Ru grown on Ru(0001) by thermal ALD from alternating Ru(C6H6)(chd) and HCHO pulses, doses: 10 Pa for 2 s then 100 Pa for 10 s, with 5 s purges, chd: 1,3-cyclohexadiene by a mean-field microkinetic model on rev-vdW-DF2 (worse than guessing on published processes) (remark: this model missed its lab check; the model has no sink for the precursor's carbon, so any that stays limits growth; no growth of Ru, with solid C favoured; that may be false, as this functional puts deposition too far uphill) -> net GPC (Ru, 100 °C) 0.00 atoms/nm²